Calculated properties

With rev-vdW-DF2, we obtain for N2 substituting for S in freestanding monolayer 2H-WS2 (remark: the same atoms are lower as another defect; not checked against measurements) a formation energy for q = 0, chemical potentials from N2 gas and α-S of 3.41 eV.
With r2SCAN+rVV10, we obtain for isolated yttrium adatom on an unsupported 2H-MoS2 monolayer (remark: the same atoms are lower as another defect; not checked against measurements) a neutral-defect formation energy with μ_Y from hcp Y of 1.62 eV.
With HSE06, we obtain for Pd_Se defect in a free-standing 2H-WSe2 monolayer (remark: a hybrid suits the metal reservoir poorly; not checked against measurements) a formation energy when neutral (from fcc Pd and solid Se) of 2.27 eV.
Calculations on a single layer of 2H-MoTe2 in vacuum with two adjacent tellurium atoms missing from the same plane with r2SCAN+rVV10 (remark: not checked against measurements) yield an E_form of the neutral state, Te-rich limit (μ_Te = bulk Te) of 4.99 eV, a neutral-state formation energy at the Mo-rich chemical potential limit of 4.32 eV and a neutral-state formation energy at the Te-rich chemical potential limit of 4.99 eV.
Calculations on interstitial Co inside the layer in free-standing monolayer 2H-MoSe2 with HSE06 (remark: the same atoms are lower as another defect; a hybrid suits the metal reservoir poorly; not checked against measurements) yield a neutral-defect formation energy with μ_Co from hcp Co of 3.16 eV.
With HSE06, we obtain for B_N in free-standing monolayer h-BN (remark: depends on the cell's size; not checked against measurements) a formation energy when neutral (from α-B and N2 gas) of 7.09 eV, a neutral-state formation energy at the B-rich chemical potential limit of 4.42 eV and a neutral-state formation energy at the N-rich chemical potential limit of 9.76 eV.